DFT results

compound; space group; system; functional; lowest optical phonon at the zone centre (negative if imaginary) [cm⁻¹]
V2MoRu; Fm-3m, #225; at 3 GPa; r2SCAN; 206.4